Simulation summary

Calculations on Na3 O12 Re4 in Im-3, No. 204 with r2SCAN meta-GGA yield a net magnetic moment of 0.0 μB/atom. With r2SCAN meta-GGA, we obtain for Ca2 O16 Zr7 in R-3, No. 148 a net magnetic moment of 0.0 μB/atom. Calculations on full-Heusler Mn2TiAl with revTPSS yield a net magnetic moment of 0.7 μB/atom. With r2SCAN meta-GGA, we obtain for PaCoGe in F-43m a net magnetic moment of 0.0 μB/atom. With r2SCAN meta-GGA, we obtain for B6 Li1 Si11 in Pmna, No. 53 a net magnetic moment of 0.0 μB/atom. With HSE06 hybrid DFT, we obtain for O4 Ti1 Zr1 in Pca2_1, No. 29 a net magnetic moment of 0.0 μB/atom. Calculations on Ba2C12HF in P-6m2, No. 187 with r2SCAN meta-GGA yield a net magnetic moment of 0.0 μB/atom. Calculations on Li2 Mo3 N6 W1 in P6_3/mcm, No. 193 with r2SCAN meta-GGA (remark: the magnetic order is undecided) yield a net magnetic moment of 0.0 μB/atom. With r2SCAN meta-GGA, we obtain for H3 Li2 Rh1 in Immm, No. 71 a net magnetic moment of 0.0 μB/atom. Calculations on Dy2 Ge2 In1 in P4/mbm, No. 127 with r2SCAN meta-GGA (remark: 4f moments left out) yield a net magnetic moment of 0.0 μB/atom. With r2SCAN meta-GGA, we obtain for Rh1 Sb1 Zr1 in F-43m, No. 216 a net magnetic moment of 0.0 μB/atom. Calculations on Mn1 O6 Ti2 in P4_2/mnm, No. 136 with r2SCAN+U yield a net magnetic moment of 0.0 μB/atom.